Simulation summary

According to PBEsol, the AlB2-type TiB2 (11-20) surface (d_slab = 10.6 Å) has a work function φ of 4.8 eV. Measurements on TiB2 (P6/mmm) find a work function of 4.1 eV (298 K).

At the PBEsol level, the (0001) surface of Ti3N2 (R-3c) (7.2 Å film) shows a work function φ of 4.7 eV.

According to PBE, the YCd2 (11-20) surface (P6/mmm, #191) (d_slab = 7.4 Å) has a work function φ of 3.9 eV.

At the PBEsol level, the (010) surface of ZrTiSi2 (P21/m) (3.7 Å film) shows a work function φ of 4.1 eV.